First-principles data

Compound & Symmetry & Case & Method & Result \\
\hline
Ni₃PdSi₄ & Pm & In-for-Si substitution (site 4 of 4), 25% In-doped & LDA & DOS within ~0.4 eV of E_F 0.289 states/eV per atom \\
AsCNb₂ MAX phase & P6₃/mmc & - & WC & DOS within ~0.4 eV of E_F 0.350 states/eV per atom \\
S₂Se₂VW & P3m1 & N-for-S substitution (next to 3 W), substituted fraction x = 1/8 & r2SCAN+D3(BJ) & DOS within ~0.4 eV of E_F 0.202 states/eV per atom; electron spin polarization in an energy window around E_F -34.87 %; cell spin magnetic moment 3.941 μB; largest local spin magnetic moment μ_spin 1.043 μB \\
RuRh2 & P-3m1 & - & LAK & DOS within ~0.4 eV of E_F 1.035 states/eV per atom \\